DFT results

crystal; space group; system; theory; remark; result
Hf2PdNiSi4; Pm; neutral Ni on the Pd site, 32 atoms per supercell; HISS; -; density of states within about 0.4 eV of the Fermi level 0.350 states/eV per atom
CoPdNi2; P-6m2; Cu atom occupying a Pd lattice site, sublattice concentration 1/9; r2SCAN+rVV10; -; "density of states within about 0.4 eV of the Fermi level 1.038 states/eV per atom; spin polarisation near the Fermi level -68.16 %; largest spin moment on one atom 2.091 μB"
HfZr2PtAuNiAl3; Imm2; -; DFT-LDA; -; density of states within about 0.4 eV of the Fermi level 0.569 states/eV per atom
CaNiN; P42/mmc; Pd atom occupying a Ni lattice site, 25% Pd doping; DFT (PBEsol); -; density of states within about 0.4 eV of the Fermi level 0.473 states/eV per atom
MgLa7; Fm-3m; neutral La-site vacancy (next to 10 La and 2 Mg), 32 atoms per supercell; DFT (PBEsol); -; density of states within about 0.4 eV of the Fermi level 1.352 states/eV per atom
ZrMoS4; P-3m1; -; HSEsol; -; density of states within about 0.4 eV of the Fermi level 0.163 states/eV per atom
Ta2NbV3N6; P-6; neutral V-on-Ta antisite (site 2 of 2), 36-atom cell; r2SCAN meta-GGA; -; density of states within about 0.4 eV of the Fermi level 0.269 states/eV per atom
Sc4ZrZn; P4/mmm; -; DFT (PBEsol); -; density of states within about 0.4 eV of the Fermi level 1.308 states/eV per atom
Zr3Ta2WC6; P1; -; WC; -; density of states within about 0.4 eV of the Fermi level 0.307 states/eV per atom
La12AgAl3; P4/mmm; -; mTASK; -; density of states within about 0.4 eV of the Fermi level 0.999 states/eV per atom
Sr3RhIn3Sn2; P31m; neutral Sr-site vacancy, 27 atoms per supercell; rev-vdW-DF2; doubtful: the average over energy may be far from the value at the Fermi level itself, and can even change the other way; density of states within about 0.4 eV of the Fermi level 0.597 states/eV per atom
Nb2WMoSi8; Cmm2; neutral Nb-site vacancy (site 1 of 2), 36 atoms per supercell; r2SCAN meta-GGA; -; density of states within about 0.4 eV of the Fermi level 0.293 states/eV per atom
Ti3Nb2Al2C3; R-3m; neutral Ti-on-Nb antisite, 40-atom cell; HSE06 hybrid DFT; -; density of states within about 0.4 eV of the Fermi level 0.273 states/eV per atom
Sc2Rh4Cu2B; I4/mmm; Al atom occupying a B lattice site, sublattice concentration 1/4; DFT (PBEsol); -; density of states within about 0.4 eV of the Fermi level 0.392 states/eV per atom
LaNiGe3; I4mm; Al atom occupying a Ge lattice site (5-fold site), sublattice concentration 1/15; TM; -; density of states within about 0.4 eV of the Fermi level 0.306 states/eV per atom
hexagonal GaTe; P63/mmc; Lu atom occupying a Te lattice site, 25% Lu doping; rev-vdW-DF2; -; density of states within about 0.4 eV of the Fermi level 0.421 states/eV per atom
Heusler NbRu2Al; -; Bi atom occupying a Nb lattice site, 25% Bi doping; DFT (PBEsol); -; density of states within about 0.4 eV of the Fermi level 0.154 states/eV per atom
XA-type Fe2CoSi; -; Rh atom occupying a Co lattice site, sublattice concentration 1/8; MS0; -; "density of states within about 0.4 eV of the Fermi level 0.340 states/eV per atom; spin polarisation near the Fermi level 74.24 %; net spin moment of the cell 40 μB; largest spin moment on one atom 2.716 μB"
Cu2I3; Cc; Hg substituting for Cu (site 2 of 2), 1 in 12; r2SCAN meta-GGA; -; density of states within about 0.4 eV of the Fermi level 0.808 states/eV per atom
Ag3Al; C2/c; neutral Ag vacancy (next to 9 Ag and 3 Al), 32-atom cell; r2SCAN meta-GGA; -; density of states within about 0.4 eV of the Fermi level 0.285 states/eV per atom
Ti2Co3Al; Cmmm; Ta atom occupying a Ti lattice site, sublattice concentration 1/8; r2SCAN meta-GGA; -; "density of states within about 0.4 eV of the Fermi level 0.358 states/eV per atom; spin polarisation near the Fermi level 82.83 %; net spin moment of the cell 9.005 μB; largest spin moment on one atom 1.208 μB"
Ag12CuIn3; P4/mmm; -; HSE06 hybrid DFT; doubtful; density of states within about 0.4 eV of the Fermi level 0.268 states/eV per atom
Ta3Mo5C4N4; Cm; P atom occupying a C lattice site (site 3 of 3), sublattice concentration 1/8; r2SCAN+SOC; -; density of states within about 0.4 eV of the Fermi level 0.329 states/eV per atom
V4InC2Sb; P-6m2; Hg atom occupying an In lattice site, sublattice concentration 1/4; HSE06 hybrid DFT; -; density of states within about 0.4 eV of the Fermi level 0.504 states/eV per atom